N on O's site with added H near the interface of amorphous Al2O3 on β-Ga2O3(-201), 3.3 Å into the β-Ga2O3 from interface 1
functional: HSE06 hybrid DFT
remark: one site in one model; a metastable level; the passivant doesn't stay bonded at the defect; its depth differs with its charge; this method missed its lab check
ε(+4/+3) − E_VBM(β-Ga2O3): 1.10 eV